Calculated properties

With r2SCAN meta-GGA, we obtain for the recoil ejection of Cl from the surface of hydrogen-terminated silicon (111) surface (one H per topmost atom) after replacing 7.8 hydrogen atoms per square nanometer with chlorine (chlorine at the very top of the slab, attached through 1 Cl–Si bond, recoiling perpendicularly outward, 0 K, 1.15 nm² cell) (remark: this method missed its lab check on differences between elements' cohesive energies) a frozen-atom removal energy (to take neutral Cl far away with every atom frozen) of 4.02 eV.

Calculations on the recoil ejection of Cl from the surface of Cl/Si0.5Ge0.5(100)-(2×1) at a coverage of 1 Cl per dimer atom (kick 25° from the outward normal at a random open azimuth to the Cl atom, which has 1 Cl-Ge bond to the surface and is outermost, 1.22 nm² cell at 0 K) with PBEsol on r2SCAN geometries (remark: not checked against measurements) yield a frozen-atom removal energy (to take neutral Cl far away with every atom frozen) of 3.80 eV.